Simulation summary

At the r2SCAN+rVV10 level, the reaction H2S(g) → SH* + H* (dissociative adsorption; SH goes to the Ga atom and H to the As atom) at two bonded surface atoms (bare Ga and bare As) on clean GaAs(110) surface (1.35 nm² cell) shows a Bader charge of the reacting As atom at the transition state of -0.61 e, a Bader charge of the reacting Ga atom at the transition state of 0.84 e, a Bader charge of the reacting S atom at the transition state of -0.34 e and a Bader charge of the reacting H atom at the transition state of 0.08 e.

At the r2SCAN+rVV10 level, the reaction H2S(g) → SH* + H* (dissociative adsorption; SH goes to the Al atom and H to the As atom) at two bonded surface atoms (bare Al and bare As) on clean AlAs(110) surface (1.36 nm² cell) (remark: charges from the smooth valence density) shows a Bader charge of the reacting As atom at the transition state of -1.60 e, a Bader charge of the reacting Al atom at the transition state of 2.04 e, a Bader charge of the reacting S atom at the transition state of -0.51 e and a Bader charge of the reacting H atom at the transition state of 0.10 e.